DFT results

orthorhombic Ba2Au4Sn3Sb (space group C222, no. 21), K dopant on a Ba site, substituted fraction x = 1/6 by PET-MAD-S 1.6 (machine-learned potential) -> ΔE_sub 1.68 eV
monoclinic InGa5AlAs7 (space group Cm, no. 8), Se dopant on an As site (site 7 of 7), substituted fraction x = 1/21 by DFT (r2SCAN) (remark: doubtful) -> ΔE_sub 0.67 eV
orthorhombic Ti3Ru (space group Cmcm, no. 63), Ni dopant on a Ru site, substituted fraction x = 1/8 by DFT (PBEsol) -> ΔE_sub 0.74 eV
orthorhombic Ag2SeO4 (space group Fddd, no. 70), Li dopant on an Ag site, substituted fraction x = 1/8 by DFT (PBEsol) -> ΔE_sub -3.40 eV
pyrite-type PdN2 (space group Pa-3, no. 205), Ca dopant on a Pd site, substituted fraction x = 1/8 by DFT (PBEsol) (remark: doubtful) -> ΔE_sub -2.42 eV
rhombohedral Zr2Ti2VN5 (space group R-3m, no. 166), Hf dopant on a Zr site, substituted fraction x = 1/8 by r2SCAN+SOC (remark: doubtful: the cells may differ in a second way, such as a distortion that only some of them made, so their differences needn't come from the stated change) -> ΔE_sub -0.08 eV
tetragonal HfRhPtZn (space group I-4m2, no. 119), Au dopant on a Pt site, substituted fraction x = 1/8 by rMS-RPBEl (remark: doubtful: it includes the strain energy of another functional's geometry) -> ΔE_sub 1.11 eV
trigonal TiCrN2 (space group P-3m1, no. 164), Co dopant on a Cr site (site 2 of 2), substituted fraction x = 1/12 by DFT (PBEsol) (remark: not the ground state) -> ΔE_sub 1.51 eV
orthorhombic HfTi7C2N2 (space group Pmm2, no. 25), O dopant on a N site (next to 2 Hf and 4 Ti), substituted fraction x = 1/6 by DFT (r2SCAN) -> ΔE_sub -1.58 eV
cubic Ag3VTe4 (space group P-43m, no. 215), Se dopant on a Te site, substituted fraction x = 1/16 by r2SCAN+SOC (remark: doubtful: it includes the strain energy of another functional's geometry) -> ΔE_sub -0.40 eV
Ti3SiGe2 (space group P63/mmc), Nb substituting for Ti (next to 6 Ge), 1 in 18 by PET-OMat-S (machine-learned potential) -> ΔE_sub 0.50 eV
tetragonal Mn2B (space group I4/mcm, no. 140), Fe dopant on a Mn site, substituted fraction x = 1/16 by DFT (PBEsol) -> ΔE_sub 0.29 eV
rhombohedral Sc8C3O (space group R-3m, no. 166), W dopant on a Sc site (next to 3 C), substituted fraction x = 1/16 by PET-OMAD-S (machine-learned potential) -> ΔE_sub 0.46 eV
tetragonal TiNbCo4Al2 (space group P-4m2, no. 115), Zr dopant on a Ti site, substituted fraction x = 1/4 by DFT (r2SCAN) -> ΔE_sub 0.52 eV
hexagonal PrZn3P3 (space group P63/mmc, no. 194), Au dopant on a Zn site (3-fold site), substituted fraction x = 1/18 by DFT (r2SCAN) (remark: doubtful: the cells may be in different spin or electronic states, so their differences needn't come from the stated change) -> ΔE_sub 1.13 eV
orthorhombic K2AuP (space group Cmcm, no. 63), Bi dopant on a P site, substituted fraction x = 1/8 by WC (remark: doubtful: it includes the strain energy of another functional's geometry) -> ΔE_sub 0.51 eV